DFT results

* Ca$_{2}$Ga$_{2}$O$_{5}$ (Ima2), Co replacing Ga (Co$_{\mathrm{Ga}}$) (4-fold site), 12.5% Co substitution: PBEsol+U net spin magnetic moment per cell 4 μ_B, highest spin moment of any atom 2.912 μ_B
* beta-magnesium molybdate, P replacing Mg (P$_{\mathrm{Mg}}$) (site 2 of 2), 1 in every 4 substituted: MVS net spin magnetic moment per cell 1 μ_B, highest spin moment of any atom 0.373 μ_B
* AgCoCl$_{3}$, neutral Ag vacancy (V$_{\mathrm{Ag}}$) in a sheet, supercell of 20 atoms: r2SCAN+rVV10 (remark: not the ground state) net spin magnetic moment per cell 13 μ_B, highest spin moment of any atom 2.611 μ_B
* cubic perovskite barium zirconate, Nb replacing Zr (Nb$_{\mathrm{Zr}}$), 1 in every 8 substituted: r²SCAN (remark: doubtful) net spin magnetic moment per cell 0.332 μ_B, highest spin moment of any atom 0.197 μ_B
* wolframite-type nickel molybdate, Sn replacing Ni (Sn$_{\mathrm{Ni}}$), 1 in every 4 substituted: r²SCAN (remark: not the ground state) net spin magnetic moment per cell 4 μ_B, highest spin moment of any atom 1.593 μ_B
* sphalerite-type cadmium telluride, Pd replacing Cd (Pd$_{\mathrm{Cd}}$), 1 in every 16 substituted: TM (remark: doubtful) net spin magnetic moment per cell 0.245 μ_B, highest spin moment of any atom 0.080 μ_B
* MnRb3H5 (I4/mcm, No. 140), neutral H vacancy (1-fold site), 36-site supercell: r²SCAN (remark: not the ground state; doubtful: the run may have ended in a false, metastable or unconverged electronic or spin state) net spin magnetic moment per cell 19 μ_B
* Mn$_{2}$RhSe$_{4}$ (P1), neutral Se vacancy (V$_{\mathrm{Se}}$) (next to 4 Mn and 1 Rh), supercell of 35 atoms: PBEsol (remark: doubtful: the result may have an error that comes from the set-up or the analysis) net spin magnetic moment per cell 0.033 μ_B
* 2H-tungsten disulfide (P6$_{3}$/mmc), Zr replacing W (Zr$_{\mathrm{W}}$), 1 in every 8 substituted: DD-r2SCANH (remark: doubtful: the moment doesn't fit the electron count, so bands are partly filled on this k-mesh) net spin magnetic moment per cell 1.5 μ_B, highest spin moment of any atom 0.257 μ_B
* CaMg$_{2}$S$_{3}$ (Immm), neutral Mg vacancy (V$_{\mathrm{Mg}}$), supercell of 30 atoms: SCAN+rVV10 (remark: doubtful: the moment doesn't fit the electron count, so bands are partly filled on this k-mesh) net spin magnetic moment per cell 1.484 μ_B, highest spin moment of any atom 0.181 μ_B
* TiMnO$_{4}$ (P2$_{1}$/c), S replacing O (S$_{\mathrm{O}}$) (next to 1 Mn and 2 Ti), 1 in every 24 substituted: AM05 net spin magnetic moment per cell 0.027 μ_B, highest spin moment of any atom 2.579 μ_B
* Cd2Zn2S3Te (P3m1), P substituting for Te (next to 1 Cd and 3 Zn), 1 in 6: PBEsol (remark: doubtful) net spin magnetic moment per cell 0.262 μ_B, highest spin moment of any atom 0.071 μ_B
* Fe$_{5}$Al$_{2}$Si (Fmmm), neutral antisite Si on the Fe sublattice (Si$_{\mathrm{Fe}}$) (14-fold site), supercell of 32 atoms: LDA (remark: doubtful: the cell, or its vacuum, may be too small for this result) net spin magnetic moment per cell 0.082 μ_B
* monoclinic zinc diarsenide, Mn replacing Zn (Mn$_{\mathrm{Zn}}$) (site 1 of 2), 1 in every 8 substituted: r2SCAN+rVV10 net spin magnetic moment per cell 4.989 μ_B, highest spin moment of any atom 4.189 μ_B
* CsLaTe2 (P63/mmc), neutral Te vacancy, 32-atom cell: PBEsol+D3(BJ) (remark: doubtful: the moment doesn't fit the electron count, so bands are partly filled on this k-mesh) net spin magnetic moment per cell 1.333 μ_B, highest spin moment of any atom 0.322 μ_B
* Sr$_{2}$InTaO$_{6}$ (C2/m), neutral Sr vacancy (V$_{\mathrm{Sr}}$), supercell of 30 atoms: r²SCAN net spin magnetic moment per cell 2 μ_B, highest spin moment of any atom 0.361 μ_B
* Cd$_{5}$HgS$_{2}$Te$_{4}$ (P3m1), As replacing Te (As$_{\mathrm{Te}}$) (site 4 of 4), 1 in every 12 substituted: PBE0 (remark: doubtful: a missing or small moment may come from starting with too little spin, or none) net spin magnetic moment per cell 0.000 μ_B, highest spin moment of any atom 0.000 μ_B
* Mg$_{4}$SeTe$_{3}$ (R3m), As replacing Se (As$_{\mathrm{Se}}$), 1 in every 4 substituted: PBEsol net spin magnetic moment per cell 1 μ_B, highest spin moment of any atom 0.246 μ_B
* Sc2TaNbO8 (P2), neutral Nb interstitial, 24-atom cell: mBJ net spin magnetic moment per cell 1 μ_B, highest spin moment of any atom 1.585 μ_B
* Ba3Y4O9 (R3), Au substituting for Y (site 4 of 4), 25% Au: LDA net spin magnetic moment per cell 2 μ_B, highest spin moment of any atom 0.770 μ_B
* BaBS$_{3}$ (P1), Y replacing Ba (Y$_{\mathrm{Ba}}$) (10-fold site), 1 in every 6 substituted: AM05 (remark: doubtful: the moment doesn't fit the electron count, so bands are partly filled on this k-mesh) net spin magnetic moment per cell 0.852 μ_B, highest spin moment of any atom 0.095 μ_B
* Al$_{8}$P$_{7}$As (Amm2), neutral P vacancy (V$_{\mathrm{P}}$) (site 2 of 5), supercell of 32 atoms: r²SCAN (remark: doubtful) net spin magnetic moment per cell 1 μ_B
* 6H-ZnS (P63mc), Au substituting for Zn (site 1 of 3), 1 in 24: PBEsol+D3(BJ) (remark: doubtful: the moment doesn't fit the electron count, so bands are partly filled on this k-mesh) net spin magnetic moment per cell 0.555 μ_B, highest spin moment of any atom 0.154 μ_B
* KAt (Fm-3m), neutral K vacancy, 32-atom cell: LDA (remark: doubtful) net spin magnetic moment per cell 0.002 μ_B, highest spin moment of any atom 0.000 μ_B